orthorhombic ZnAlON (space group Pca2₁), at 600 K
functional: r²SCAN
frequency ω at which the normalized cumulative κL of 100 nm grains reaches 50%: 94 cm⁻¹
frequency ω at which the normalized cumulative κL of 100 nm grains reaches 90%: 325 cm⁻¹

triclinic C₂₀H₁₂FeN₈Pd (space group P1̄), free carriers (electrons)
functional: HSE06 + SOC
remark: The electrons are so heavy that they may hop rather than move in bands, which the calculation assumes
maximum power factor divided by relaxation time at 300 K: 1.9 ×10¹⁰ W/(m K² s)
maximum power factor divided by relaxation time at 600 K: 1.1 ×10¹⁰ W/(m K² s)
maximum power factor divided by relaxation time at 900 K: 0.89 ×10¹⁰ W/(m K² s)

chalcopyrite magnesium germanium diphosphide, free carriers (electrons)
functional: PBEsol on HSE06 bands + SOC
high-energy cut-off of the phonon spectrum: 51 meV

monoclinic magnesium niobium oxide (Mg₂Nb₂O₇) (space group C2/m), hole transport
functional: r2SCAN + SOC
maximum power factor divided by relaxation time at 300 K: 8.7 ×10¹⁰ W/(m K² s)
maximum power factor divided by relaxation time at 600 K: 19 ×10¹⁰ W/(m K² s)
maximum power factor divided by relaxation time at 900 K: 24 ×10¹⁰ W/(m K² s)

orthorhombic intermetallic Pd₂Al (space group Pnma), at 300 K
functional: r²SCAN
remark: metallic, and in good metals electrons carry most of the heat; the lattice part leaves out scattering by electrons, so may be too high
κph: 3.5 W/(m K)
phonon thermal conductivity of the isotopically pure crystal: 3.5 W/(m K)
phonon thermal conductivity κph in grains of size 100 nm: 2.7 W/(m K)
phonon thermal diffusivity Dph: 1.3 mm²/s
isochoric heat capacity Cv: 2.69 MJ/(m³ K)
heat-capacity-weighted anharmonic linewidth (% of frequency): 2.1

tetragonal Ba₂AgCuTe₂F₂ (space group P4̄m2)
functional: r²SCAN
total (electronic + ionic) dielectric constant: 15.2

orthorhombic Ba₅Si₂N₆ (space group P2₁2₁2₁)
functional: r²SCAN
C11: 115 GPa
C12: 45.9 GPa
C13: 54.6 GPa
C22: 87.8 GPa
C23: 49.5 GPa
C33: 123 GPa

trigonal barium manganese rhodium oxide (BaMnRhO₆) (space group P312), at 300 K
functional: r²SCAN
frequency ω at which the normalized cumulative κL of 100 nm grains reaches 50%: 81 cm⁻¹
frequency ω at which the normalized cumulative κL of 100 nm grains reaches 90%: 289 cm⁻¹

RbLi(BH4)2 (space group Cmc21), holes
functional: HSE06 + SOC
remark: The holes are so heavy that they may hop rather than move in bands, which the calculation assumes
Seebeck coefficient S at T = 600 K and doping concentration 1e+18 cm⁻³: 875 uV/K
Seebeck coefficient S at T = 600 K and doping concentration 1e+19 cm⁻³: 676 uV/K
Seebeck coefficient S at T = 600 K and doping concentration 1e+20 cm⁻³: 478 uV/K
Seebeck coefficient S at T = 600 K and doping concentration 1e+21 cm⁻³: 279 uV/K

spinel Dy₂CdS₄, at 600 K
functional: r2SCAN+rVV10
median heat-carrier MFP: 57 nm
median vg of heat-carrying phonons: 2.0 km/s
τ_median of heat-conducting phonons: 33 ps

monoclinic strontium gallium iridium oxide (SrGaIrO₅) (space group C2/c)
functional: r²SCAN
highest phonon frequency ω_max: 768 cm⁻¹
phonon band center: 357 cm⁻¹
TD derived from the average phonon frequency: 685 K
largest phonon band gap: 0 cm⁻¹
zero-point energy correction: 66.4 meV per atom
constant-volume specific heat (Cv, 298 K): 0.354 J g⁻¹ K⁻¹

orthorhombic zinc iron gallium oxide (ZnFeGaO₄) (space group Imma)
functional: HSE06
ε_inf: 4.19
index of refraction (n): 2.05
refractive index anisotropy (Δn): 0.061
electronic zero-frequency reflectivity R(0): 0.118
electronic polarizability: 9.09 Å³ per formula unit